With r2SCAN+rVV10, we obtain for PtSrAs2O5 (C2/c, monoclinic) an average volume per atom of 15.4 Å^3/atom.
Calculations on magnesium vanadium selenide (MgV2Se4) (C2/m, monoclinic) with HSE06+D3 yield a computed bandgap energy of 1.50 eV.
With r²SCAN, we obtain for Ca3LaZrNb3O12 (Pc) a ΔH_f of -3.18 eV/atom.
Calculations on the Ti-V-Ga compound Ti2VGa (Cmcm, orthorhombic) with r²SCAN yield a largest atom-resolved magnetic moment of 1.84 μB, a saturation magnetisation μ_0M_s of 0.34 T, a modulus of the electron spin polarization P(E_F) of 52 % and an E(lowest non-FM order) − E(FM) of 25 meV per magnetic atom.
As measured, CdSe (P63mc) has a density of 5.74 g/cm³ (300 K) and a cohesive energy of 484 kJ/mol (heats of formation). With r2SCAN+rVV10, we obtain for cadmium selenide (P42/mnm, tetragonal) a crystallographic density D_x of 5.33 g cm⁻³ and an E_coh of 2.69 eV/atom.
Calculations on TiRb2Se2S (P-1, triclinic) with the RPA on formation and cohesion (on r2SCAN's orbitals) (remark: from hcp Ti) yield a ΔE_f^RPA of -1.45 eV/atom.
With r2SCAN with spin-orbit coupling in second variation, we obtain for inverse trirutile WCr2O6 an orbital magnetic moment of the most magnetic atom (r2SCAN) of -0.030 μB.
Calculations on ruthenium iridium oxide (Ru2IrO5) (Pmn21, orthorhombic) with r²SCAN yield an average volume per atom of 10.8 Å^3/atom.
Calculations on the (10-14) facet of Fe4Mn3CrTi3Zr (R3m, rhombohedral) with r²SCAN yield a specific surface energy of 2.46 J/m^2.
With HSE, we obtain for barium lanthanum germanide (BaLa2Ge5) (Fdd2, orthorhombic) a magnetic moment per atom of 0.00 μ_B/atom.
With r²SCAN, we obtain for Ca2TaCrC2N2 (P63/mmc) a ΔH_f of -0.74 eV/atom.
Calculations on the Nd-Co-In compound NdCoIn2 (Pmma, orthorhombic) (double counting: fixed, bands: r2scan, kelvin: 600) with r2SCAN+DMFT at 600 K with a fixed double counting, paramagnetic (remark: 4f levels left out; 4f moments left out) yield a band gap of the paramagnetic state from DMFT of 0.0 eV, a largest long-time local moment (z component, paramagnetic DMFT) of 0.73 μB and a maximum root-mean-square z component of the instantaneous local moment in DMFT of 1.57 μB.
Calculations on TaNF2 (P21/m, monoclinic) with r2SCAN+rVV10 yield an average volume per atom of 11.9 Å^3/atom.
Calculations on RuAl2Si (P63/mmc) with r²SCAN yield a magnetic moment per atom of 0.00 μ_B/atom.
Calculations on niobium manganese germanide (NbMnGe) (P-62m, hexagonal) with r²SCAN yield a K_0 of 153 GPa.
Calculations on strontium thulium silicide (Sr3Tm2Si5) (Cmcm, orthorhombic) with r²SCAN yield a crystallographic density D_x of 4.58 g cm⁻³, a decomposition energy (negative if stable) of 209 meV per atom and a Fermi-level density of states of 0.24 per eV per atom.